Ag4Br3Cl (Amm2, #38) by PBEsol → average distance between Br and its 4 nearest neighbours 2.661 Å